Simulation summary

r²SCAN gives 3C-gallium(III) phosphide an electron DOS mass of 1.30 m₀, a m*_DOS,h of 1.39 m₀ and a static relative permittivity of 11.4. Experiment gives GaP (F-43m) a static permittivity of 11.1 (cubic).
r²SCAN gives In3GaP4 in P-43m, no. 215 an electron DOS mass of 0.09 m₀, a m*_DOS,h of 1.68 m₀ and a static relative permittivity of 12.6.